Calculated properties

Formula & Space group & Method & Remark & Calculated band gap [eV] \\
\hline
BiO$_9$Ru$_3$ & R$\bar{3}$ & HSE06+D3 & - & 1.81 \\
AsB$_2$P & I$\bar{4}$2d & r²SCAN & - & 1.35 \\
HoGaO3 & P63cm & HSE06 & 4f levels left out & 4.72 \\
FO$_2$SnY & P4/nmm & G0W0 with spin-orbit coupling & - & 3.53 \\